Simulation summary

Formula; Symmetry; Case; Functional; Result
AgAl7; P2/m, no. 10; -; EAM (force field); "shear modulus (Hill average) 26.84 GPa; Young's modulus (Hill average) 72.99 GPa; Poisson's ratio (Hill average) 0.360; longitudinal speed of sound in a polycrystal 5.757 km/s; transverse speed of sound in a polycrystal 2.692 km/s; elastic Debye temperature 353.5 K"
CInTi2 MAX phase; -; +2.4% biaxial strain in the (10-10) plane; DFT (PBEsol); volume 15 Å³/atom